DFT results

## LaYO2(O2) in Cm
r2SCAN meta-GGA results
elastic modulus c46: 13.1 GPa

## ordered Ba0.5Sr0.5Fe2O4 in #162
r2SCAN+U results
elastic modulus c11: 146 GPa
elastic modulus c12: 91.9 GPa
elastic modulus c13: 63.2 GPa
elastic modulus c33: 133 GPa
elastic modulus c44: 40.6 GPa
elastic modulus c15: -1.5 GPa

## ZnCuNi6 in #187
r2SCAN meta-GGA results
elastic modulus c11: 309 GPa
elastic modulus c12: 167 GPa
elastic modulus c13: 113 GPa
elastic modulus c33: 370 GPa
elastic modulus c44: 63.1 GPa

## TiCoRuAl in F-43m
r2SCAN meta-GGA results
elastic modulus c11: 405 GPa
elastic modulus c12: 122 GPa
elastic modulus c44: 132 GPa

## Pd2Ba2Si in #43
r2SCAN meta-GGA results
elastic modulus c11: 52.9 GPa
elastic modulus c12: 51.2 GPa
elastic modulus c13: 32.1 GPa
elastic modulus c22: 87.9 GPa
elastic modulus c23: 39.3 GPa
elastic modulus c33: 71.8 GPa

## Ag2Al13 in P-1
r2SCAN meta-GGA results
elastic modulus c11: 141 GPa
elastic modulus c12: 70.8 GPa
elastic modulus c13: 68.8 GPa
elastic modulus c22: 137 GPa
elastic modulus c23: 69.5 GPa
elastic modulus c33: 150 GPa

## Ag2BaSiS4 in #23
r2SCAN meta-GGA results
elastic modulus c11: 106 GPa
elastic modulus c12: 45.6 GPa
elastic modulus c13: 38.0 GPa
elastic modulus c22: 47.7 GPa
elastic modulus c23: 29.9 GPa
elastic modulus c33: 59.1 GPa

## Y3Rh9Sn3Ge2 in P-62m
r2SCAN meta-GGA results
elastic modulus c11: 257 GPa
elastic modulus c12: 101 GPa
elastic modulus c13: 124 GPa
elastic modulus c33: 255 GPa
elastic modulus c44: 76.5 GPa

## Sn4CuIr2 in #166
r2SCAN meta-GGA results
elastic modulus c11: 157 GPa
elastic modulus c12: 99.6 GPa
elastic modulus c13: 80.9 GPa
elastic modulus c33: 207 GPa
elastic modulus c44: 45.1 GPa
elastic modulus c14: -0.7 GPa

## C16H20Cl2CuN8O6 in #2
r2SCAN+rVV10 results
elastic modulus c11: 30.4 GPa
elastic modulus c12: 13.5 GPa
elastic modulus c13: 10.3 GPa
elastic modulus c22: 37.0 GPa
elastic modulus c23: 20.4 GPa
elastic modulus c33: 31.0 GPa

## Zn2GaPN4 in I-4
r2SCAN meta-GGA results
elastic modulus c11: 298 GPa
elastic modulus c12: 141 GPa
elastic modulus c13: 160 GPa
elastic modulus c33: 284 GPa
elastic modulus c44: 156 GPa
elastic modulus c66: 138 GPa

## Sn2Pd2Sc in #59
r2SCAN meta-GGA results
elastic modulus c44: 19.8 GPa
elastic modulus c55: 38.7 GPa
elastic modulus c66: 25.8 GPa

## Pd4ZrSc2Ge4 in #71
r2SCAN meta-GGA results
elastic modulus c11: 213 GPa
elastic modulus c12: 103 GPa
elastic modulus c13: 97.8 GPa
elastic modulus c22: 241 GPa
elastic modulus c23: 90.5 GPa
elastic modulus c33: 243 GPa

## TaTmSr2O6 in #14
r2SCAN meta-GGA results
elastic modulus c44: 87.8 GPa
elastic modulus c55: 80.9 GPa
elastic modulus c66: 95.7 GPa
elastic modulus c15: -1.2 GPa
elastic modulus c25: 4.8 GPa
elastic modulus c35: -5.6 GPa

## PdMn4Ti5 in #123
r2SCAN meta-GGA results
elastic modulus c11: 258 GPa
elastic modulus c12: 53.7 GPa
elastic modulus c13: 65.5 GPa
elastic modulus c33: 240 GPa
elastic modulus c44: 57.1 GPa
elastic modulus c66: 64.1 GPa

## Rh2ZnAl in P4/mmm
r2SCAN meta-GGA results
elastic modulus c11: 331 GPa
elastic modulus c12: 145 GPa
elastic modulus c13: 148 GPa
elastic modulus c33: 315 GPa
elastic modulus c44: 119 GPa
elastic modulus c66: 116 GPa

## CoCrP2 in #11
r2SCAN meta-GGA results
elastic modulus c11: 278 GPa
elastic modulus c12: 77.2 GPa
elastic modulus c13: 84.4 GPa
elastic modulus c22: 209 GPa
elastic modulus c23: 66.1 GPa
elastic modulus c33: 205 GPa

## NiCo2Mn3P6O24 in #1
r2SCAN+U results
elastic modulus c44: 70.7 GPa
elastic modulus c55: 68.0 GPa
elastic modulus c66: 67.0 GPa
elastic modulus c14: 4.3 GPa
elastic modulus c15: 0.4 GPa
elastic modulus c16: 4.2 GPa

## (C3H5ON2)(NO3) in Cc
r2SCAN+rVV10 results
elastic modulus c44: 7.7 GPa
elastic modulus c55: 6.8 GPa
elastic modulus c66: 13.2 GPa
elastic modulus c15: 0.0 GPa
elastic modulus c25: -0.2 GPa
elastic modulus c35: 3.9 GPa

## RuMn3Sc2 in #12
r2SCAN meta-GGA results
elastic modulus c11: 142 GPa
elastic modulus c12: 60.2 GPa
elastic modulus c13: 73.0 GPa
elastic modulus c22: 166 GPa
elastic modulus c23: 47.5 GPa
elastic modulus c33: 200 GPa

## La7PBr12 in #148
r2SCAN+rVV10 results
elastic modulus c11: 37.3 GPa
elastic modulus c12: 11.8 GPa
elastic modulus c13: 15.6 GPa
elastic modulus c33: 26.7 GPa
elastic modulus c44: 16.9 GPa
elastic modulus c14: 8.3 GPa

## ordered Mg0.25Cd0.5Zn0.25O in #74
r2SCAN meta-GGA results
elastic modulus c44: 75.1 GPa
elastic modulus c55: 72.1 GPa
elastic modulus c66: 53.2 GPa

## In3AsS3 in Cm
r2SCAN+rVV10 results
elastic modulus c44: 19.4 GPa
elastic modulus c55: 10.9 GPa
elastic modulus c66: 10.7 GPa
elastic modulus c15: 0.3 GPa
elastic modulus c25: 1.0 GPa
elastic modulus c35: -12.0 GPa

## Fe2HfF8 in I-42m
r2SCAN+U results
elastic modulus c11: 152 GPa
elastic modulus c12: 102 GPa
elastic modulus c13: 95.6 GPa
elastic modulus c33: 220 GPa
elastic modulus c44: 14.4 GPa
elastic modulus c66: 68.7 GPa